At the revTPSS level, Mg2GeSiO6 (space group Cc) shows a hole eff. mass (directional harmonic avg.) of 2.308 m_0. At the HSE12s level, Al4Zr2C5 (space group R-3m) shows an electronic DOS in a window of about ±0.4 eV centered on the Fermi energy of 0.107 states/eV per atom. According to DFT (PBEsol), Cu at the Ru position (Cu_Ru) in TiTa3RuCo7 (space group R3m) (1 of 4 replaced) has an electronic DOS in a window of about ±0.4 eV centered on the Fermi energy of 1.394 states/eV per atom, a spin polarization near E_F of -4.24 % and a maximum spin magnetic moment on a single atom of 0.318 μ_B. According to hybrid DFT (HSE06), Cu substituting for Zn (next to 4 Ta and 8 Zn) in TaZn3 (space group P4/mmm) (1 in 24) has an electronic DOS in a window of about ±0.4 eV centered on the Fermi energy of 0.208 states/eV per atom. At the MACE-MPA-0 (machine-learned potential) level, In4Al2B2Sb7As (space group Imm2) shows a ΔH_f of 0.1 eV atom⁻¹. According to PBEsol+DMFT, Sc substituting for Hf in Hf2Fe3Al (space group P63/mmc) (1 in 12) has a maximum dynamically screened moment of a d shell in the paramagnetic state of 0.913 μ_B and an instantaneous d-shell moment (maximum over sites) of 1.955 μ_B. At the SevenNet-0 (machine-learned potential) level, a neutral vacancy on the Cl sublattice (V_Cl) in rorisite (CaFCl) (+1.2% biaxial (001) strain, 24-atom supercell, elemental reference states) shows a defect formation enthalpy ΔH_f of 3.3 eV. At the hybrid DFT (HSE06) level, a neutral vacancy on the Se sublattice (V_Se) (site 2 of 5) in Cd2Zn3Se5 (space group R3m) (40-atom host supercell, chemical potentials taken from the elemental phases) shows a defect formation enthalpy ΔH_f of 3.9 eV.